Simulation summary

DyLuS3 [Pnma, #62] by hybrid DFT (HSE06) (remark: 4f levels left out) => calculated smallest direct band-gap energy E_g,dir 1.42 eV
silicon doped with phosphorus at a concentration of 3.5×10¹⁴ cm⁻³ by VASP (PBEsol) (remark: the next with an even envelope) => spacing to the next energy level 7.21 meV
TlLaI4 [C2/m, #12] by hybrid DFT (HSE06) => calculated band-gap energy 2.7 eV
Cu2HgSnS4 [I-42m] by DFT (r2SCAN) => magnetization M 0.0 μB per atom
AlGa3As3P region 1.4 µm thick with a doping level of 1 × 10¹⁵ cm⁻³ by VASP (PBE) => breakdown voltage V_B 46.6 V, log10 of the tunneling current density at breakdown -9.02 A/cm², electron ionization threshold energy 2.52 eV
NaSrRhSi [P4/nmm, #129] by r2SCAN+rVV10 => ρ_calc 3.61 g/cm³, cohesive energy 4.06 eV/atom, density of states at the Fermi energy 0.31 per eV per atom
RbSiHS [P2_1/m, #11] by DFT (r2SCAN) => magnetization M 0.0 μB per atom
Li2SrCaN2 [P2_1/m, #11] by DFT (r2SCAN) => ρ_calc 3.07 g/cm³, E_compound − E_competing phases 5 meV atom⁻¹, cohesive energy 3.46 eV/atom
Tm3Ni2In4 [P-6, #174] by DFT (r2SCAN) (remark: 4f moments left out) => magnetization M 0.0 μB per atom
Nd2Ni2In [Cmmm, #65] by DFT (r2SCAN) => ρ_calc 7.85 g/cm³, E_compound − E_competing phases -26 meV atom⁻¹, density of states at the Fermi energy 0.59 per eV per atom
Na2In2SnO6 [C2/m, #12] by r2SCAN+rVV10 => magnetization M 0.0 μB per atom
VCoNi2 [Cmcm, #63] by DFT (r2SCAN) => largest local moment 1.36 Bohr magnetons, spontaneous magnetization 0.00 T, absolute DOS spin polarization at E_F 0.0 %
PdGa5 [I4/mcm, #140], hydrogen at an interstitial site (H_i) by DFT (r2SCAN) => binding energy E_b of one inserted H atom -0.57 eV, partial atomic volume of a single added H atom 5.0 Å^3, change in total magnetic moment of the cell on adding one H atom 0.00 Bohr magnetons
Zn/P/2-layer AlP/GaP(110) heterostructure by DFT-PBEsol => log10 of the midgap density of states 13.21 per eV and cm², ideal work of adhesion 1.32 J/m2
UCu4Al8 [I4/mmm], interstitial H by DFT (r2SCAN) => binding energy E_b of one inserted H atom -0.57 eV, partial atomic volume of a single added H atom 1.6 Å^3, change in total magnetic moment of the cell on adding one H atom 0.04 Bohr magnetons
Cs2NaErCl6 [Fm-3m] by hybrid DFT (HSE06) (remark: 4f levels left out) => calculated smallest direct band-gap energy E_g,dir 6.71 eV